{"formula": "perovskite-phase BaTiO3", "case": "(001) layer biaxially strained by -3%, P4mm space group, pseudocubic a axis no longer than b", "xc": "DFT (LDA)", "remark": "the same calculation in r2SCAN+rVV10 missed its lab check; the cell is polar, so this may be a frozen ferroelectric's response; r2SCAN+rVV10 missed a lab check of how strain shifts anatase's soft mode", "a-axis soft-mode frequency [cm-1]": 186, "soft phonon frequency for polarization along b [cm-1]": 186, "soft-mode frequency (E ∥ c) [cm-1]": 176, "Δε_soft/ε_ion along a": 0.28, "fractional soft-mode contribution to ε_ion along b": 0.28, "soft-mode fraction of the ionic dielectric constant along c": 0.43}